Computed values

We ran ωB97X-D3(BJ) on the initial complex formed between GeCl(OH)₃ and H₂O in the gas phase before protolytic cleavage to Ge(OH)₄ and HCl (singlet spin state) and found that its H-Cl bond distance (bond that forms during the reaction) is 4.23 Å and its H-Cl Mayer bond order (bond formed by the reaction) is 0.00.
We ran ωB97X-D3(BJ) on the gas-phase TS for protolytic formation of PH₂SiCl₃ from SiCl₄ and PH₃ with release of HCl (singlet reaction channel) and found that its H-Cl distance (forming bond) is 1.83 Å and its forming-bond H-Cl Mayer BO is 0.25.
We ran ωB97X-D3(BJ) on the gas-phase TS for protolytic formation of PH₂SiHCl₂ from SiHCl₃ and PH₃ with release of HCl (singlet reaction channel) and found that its H-Cl distance (forming bond) is 1.78 Å and its forming-bond H-Cl Mayer BO is 0.28.
We ran ωB97X-D3(BJ) on an intermediate of the gas-phase protolysis SiHCl(NH2)2 + NH3 → SiH(NH2)3 + HCl (singlet, whose only reacting bonds are the old H-N and the new Si-N) and found that its H-Cl bond distance (bond that forms during the reaction) is 1.83 Å and its H-Cl Mayer bond order (bond formed by the reaction) is 0.36.
We ran ωB97X-D3(BJ) on the transition state of the gas-phase protolysis Ta(CH3)3Cl2 + CH3OH → Ta(CH3O)(CH3)3Cl + HCl (singlet path) and found that its H-Cl distance (forming bond) is 1.50 Å and its forming-bond H-Cl Mayer BO is 0.59.
We ran ωB97X-D3(BJ) on the gas-phase TS for protolytic formation of Mo(CH₃S)Cl₃ from MoCl₄ and CH₃SH with release of HCl (on the triplet surface) and found that its H-Cl distance (forming bond) is 1.51 Å and its forming-bond H-Cl Mayer BO is 0.51.
When the transition state of the gas-phase protolysis MoOCl4 + CH3C(O)OH → MoO(CH3C(O)O)Cl3 + HCl (singlet path) is calculated with ωB97X-D3(BJ), the H-Cl distance (forming bond) is 1.29 Å and the forming-bond H-Cl Mayer BO is 0.95.
When the gas-phase TS for protolytic formation of MoO(NH₂)₃Cl from MoO(NH₂)₂Cl₂ and NH₃ with release of HCl (spin multiplicity 1, reaction step 1/2) is calculated with ωB97X-D3(BJ), the H-Cl bond distance (bond that forms during the reaction) is 1.99 Å and the H-Cl Mayer bond order (bond formed by the reaction) is 0.25.
When the transition state for protolytic elimination of HCl from IrCl₃ + (CH₃)₃CNH₂ to form Ir((CH₃)₃CNH)Cl₂ in the gas phase (singlet reaction channel) is calculated with ωB97X-D3(BJ), the H-Cl distance (forming bond) is 1.32 Å and the forming-bond H-Cl Mayer BO is 0.86.
We ran ωB97X-D3(BJ) on the first-order saddle point along the gas-phase silylation pathway from Ti(CH₃)Cl₃ + SiH₂Cl₂ to Ti(SiHCl₂)(CH₃)Cl₂ + HCl (singlet reaction channel) and found that its H-Cl distance (forming bond) is 1.41 Å and its forming-bond H-Cl Mayer BO is 0.59.
We ran ωB97X-D3(BJ) on the transition state of the gas-phase protolysis SiCl(NH2)3 + NH3 → Si(NH2)4 + HCl (singlet path, step 2 of 2) and found that its H-Cl bond distance (bond that forms during the reaction) is 1.46 Å and its H-Cl Mayer bond order (bond formed by the reaction) is 0.68.
When the initial complex formed between InClI₂ and HI in the gas phase before protolytic cleavage to InI₃ and HCl (singlet spin state) is calculated with ωB97X-D3(BJ), the H-Cl bond distance (bond that forms during the reaction) is 3.77 Å and the H-Cl Mayer bond order (bond formed by the reaction) is 0.00.